Simulation summary

At the AM05 level, Mg_Na in sodium carbide (NaC) (space group Immm) (1 in 16) (remark: doubtful) shows a total spin moment per cell of 0.000 μB and a largest single-site spin moment (m_max) of 0.000 μB. At the DFT (PBEsol) level, Pb_Al in K3AlO3 (space group C2/m) (1 in 4) shows a total spin moment per cell of 1 μB and a largest single-site spin moment (m_max) of 0.221 μB. At the DFT (r2SCAN) level, Si_Sn^{0} (site 1 of 3) in Sn3Si4Ge7 (space group Imm2) (28-atom cell) shows a mean outward displacement of first-shell atoms from the defect site of -0.175 angstrom and a maximum host-atom displacement of 0.189 angstrom. At the LDA+U level, the (0001) surface of americium(III) chloride (AmCl3) (space group P6_3/m) (8.2 Å film) shows an ionization potential (IP) of 7.1 eV. According to DFT (r2SCAN), Mn_Pd in ZrPdSi (space group Pnma) (1 in 8) has a lattice parameter a of 6.620 angstrom, a lattice constant b of 3.899 angstrom, a lattice constant c of 7.624 angstrom, an average nearest-neighbor distance at the 12-coordinate dopant site of 2.829 angstrom and a ΔV_atom/V_atom of -0.089 %. At the DFT (PBEsol) level, K2HfH6 (space group P-62m) shows an electron band mass of 1.29 m₀. At the DFT (r2SCAN) level, the (11-20) surface of Sc4Zn3Al (space group R-3m) (9.4 Å film) shows a surface energy per unit area of 1.5 J m-2. According to DFT (PBEsol), Ti_Gd in M-gadolinium tantalate (1 in 4) (remark: doubtful) has a total spin moment per cell of 20 μB and a largest single-site spin moment (m_max) of 6.787 μB. At the DFT (PBEsol) level, Cu substituting for Pd (site 2 of 3) in La2Pd4AgSi3 (space group P-4m2) (1 in 16) shows a DOS near EF (about ±0.4 eV) of 0.563 states/eV per atom. According to DFT (r2SCAN), LaCuPdSb2 (space group Cmme) has a DOS near EF (about ±0.4 eV) of 0.395 states/eV per atom. According to DFT (PBEsol), La4Fe4Si5Ge3 (space group Cm) has a volume of 18 Å³/atom. At the SOGGA level, V_Mg^{0} in MgY2GeO6 (space group R-3) (40-atom cell) shows a calculated widest band gap in the vicinity of the Fermi level of 4.816 eV and a calculated HOMO-LUMO gap of 0.000 eV. At the r²SCAN-L level, Y substituting for La (6-fold site) in La4Ti3O12 (space group R-3) (1 in 12) (remark: doubtful: it includes the strain energy of another functional's geometry) shows a substitution energy E_sub of 0.3 eV. According to HISS, the (110) surface of Ta3W5 (space group P4/mmm) (11.3 Å film) has a DOS near EF (about ±0.2 eV) of 0.514 states/eV per atom. At the hybrid DFT (HSE06) level, V_Pt^{0} in Pt3Pd3GeSi2 (space group P3) (27-atom cell, from the pure elements) (remark: doubtful: it includes the strain energy of another functional's geometry) shows a ΔEf of 1.9 eV. According to DFT-LDA, V_P^{0} (site 2 of 4) in GaAl5P6 (space group R3) (48-atom cell) has a total spin moment per cell of 0.999 μB and a largest single-site spin moment (m_max) of 0.475 μB.